Computed values

Task: estimate the r²SCAN result for Y4Rh3Zn in P4/mmm.
Answer: plasma energy ħω_p 4.93 eV, √⟨v_F²⟩ 5.75 ×10⁵ m/s, product of electrical resistivity ρ and carrier mean free path λ 12.5 ×10⁻¹⁶ Ω m², minimum plasma frequency 4.89 eV, highest plasma frequency ω_p in any direction 4.95 eV and resistivity × MFP along the best axis 12.3 ×10⁻¹⁶ Ω m²

Q: What does r²SCAN give for Sc2Zn16In in R3m?
A: The V_zz at the In nucleus is -9.48 ×10²¹ V/m², the electric field gradient asymmetry η at the indium nucleus is 0.00, the magnitude of the In quadrupole coupling constant is 177 MHz and the In NQR frequency ν_NQR (highest line) is 29.5 MHz.

Task: estimate the r²SCAN result for CeZnGeO in P4/nmm.
Answer: 5d-projected electron count per Ce site in the occupied bands 1.6, mean energy of the filled cerium 5d states measured from the Fermi level -4.50 eV, 4f-projected electron count per Ce site in the occupied bands 1.1, mean energy of the filled cerium 4f states measured from the Fermi level -1.27 eV, 3d-projected electron count per Zn site in the occupied bands 9.9 and mean energy of the filled zinc 3d states measured from the Fermi level -7.58 eV

Q: What does r2SCAN+rVV10 give for In4Te3 (tetraindium tritelluride) in Pnnm?
A: The elastic stiffness C44 is 30.2 GPa, the elastic stiffness C55 is 16.8 GPa and the elastic stiffness C66 is 17.5 GPa.

Q: What does r²SCAN give for PuRhP in P63/mmc?
A: The formation enthalpy is -1.21 eV atom⁻¹.

Q: What does r2SCAN + spin-orbit coupling give for KTlS in P21/m?
A: The valence-band spin splitting Δ_v is 0.00 meV, the k-linear spin-splitting coefficient of the valence band is 0.00 eV Å, the conduction band spin-splitting energy is 0.00 meV and the conduction-band spin-splitting coefficient α is 0.00 eV Å.

Task: estimate the r²SCAN result for Ca2Ni3PtSb4 in P-4m2.
Answer: volume-normalized absorption cross section of a small nanosphere in water (400–700 nm) 23 μm²/μm³ and volume-normalized absorption cross section of a small nanosphere in water (700–1350 nm) 7.2 μm²/μm³

Task: estimate the r²SCAN result for Hf4TaFe5 in P4/mmm.
Answer: mean Bader basin volume V_Bader of Hf 13.8 Å³, mean Bader basin volume V_Bader of Ta 15.0 Å³ and mean Bader basin volume V_Bader of Fe 16.3 Å³